Calculated properties

r²SCAN ΔSCF on r²SCAN+rVV10 geometries gives a surface In atom (bonded to 5 O; 1.5 Å below the adsorbate-free surface's top heavy atom) beside the adsorbed product of the step O-GaEt2* + H2O → O-GaEt(OH)* + C2H6 (earlier: GaEt3 binds at O-H and loses Et as C2H6) on hydroxylated bixbyite In2O3(111), with 3.4 bridging OH per nm² (coverage 0.56 per nm²) (remark: its lab check passed, but had no case like this; its calibration, in a metal, may not carry over; the product may have lower forms) an In 3d5/2 core ionization energy (relative to the vacuum level of the surface with no adsorbate, calibrated using one experimental peak) of 448.76 eV.
r²SCAN ΔSCF on r²SCAN+rVV10 geometries gives an In atom (in CH3In; bonded to C, and to 3 O of the surface) of the adsorbed product of the step O-H* + O-InMe2* → (O)2InMe* + CH4 (earlier: InMe3 binds at O-H and loses Me as CH4) on hydroxylated α-Al₂O₃(0001) surface with 15.3 bridging OH groups per nm² (0.73 nm⁻² coverage) (remark: its lab check passed, but had no case like this; its calibration, in a metal, may not carry over; the product may have lower forms) an In 3d5/2 core ionization energy (relative to the vacuum level of the surface with no adsorbate, calibrated using one experimental peak) of 448.58 eV.
HSE06 ΔSCF on r²SCAN+rVV10 geometries gives a surface In atom (bonded to 3 As, and to F of the adsorbate; 0.4 Å below the adsorbate-free surface's top heavy atom) beside the adsorbed product of the step WF6 → WF5* + F* on InAs(110) (clean surface) (0.64 nm⁻² coverage) (remark: its lab check passed, but had no case like this; its calibration, in a metal, may not carry over; the product may have lower forms) an In 3d5/2 core ionization energy (relative to the vacuum level of the surface with no adsorbate, calibrated using one experimental peak) of 448.95 eV.